Computed values

compound	symmetry	case	functional	result
GeSi3O8	Cmmm	-	DFT-PBE	orientationally averaged effective hole mass (harmonic average) 1.317 m_e
germanium diselenide	-	ultrathin sheet, +0.8% biaxial strain in its plane	DFT-PBE	conduction band minimum below the vacuum level 5.89 eV
copper gallium oxide	P4mm	-	r2SCAN+D3(BJ)	density of states within about 0.2 eV of the Fermi energy 0.353 states/eV per atom; average v_F 5.234 10⁵ m/s
NiIrCo6	P-6m2	-	DFT-r2SCAN	total magnetic moment per atom 1.52 Bohr magnetons per atom
Zn2Hg2MgS5	Imm2	-	DFT-PBE	E_f -0.64 eV/atom
Ge2InGaTe5	P3m1	-	DFT (LDA)	density of states within about 0.2 eV of the Fermi energy 0.333 states/eV per atom
TiCrC2	R-3m	+1.6% biaxial strain in the (11-20) plane	DFT-PBEsol	out-of-plane strain normal to (11-20) -0.929 %
ZnHgSSe	R3m	+3% biaxial strain in the (0001) plane	LAK	ΔE vs. the undeformed cell 12.34 meV atom⁻¹; average in-plane stress (tensile positive) 2.480 GPa
VW3GeSi7	I4mm	-	DFT-PBEsol	cell volume per atom 13.4 Å^3/atom
Al4S3Se3	P2/m	+1.5% uniaxial strain along [100]	PBEsol+D3(BJ)	electron band mass 0.28 m_e
Ga6As2PSb3	P31m	on the lattice of Al6As2PSb3	DFT-PBE	⟨d_NN⟩ 2.500 Å; avg. NN distance at the Ga site (4 neighbors) 2.575 Å
cubic Ag2O	Pn-3m	-0.75% uniaxial strain along [110]	DFT-PBEsol	ΔE vs. the undeformed cell -0.056 meV atom⁻¹; uniaxial tensile stress (negative in compression) 0.085 GPa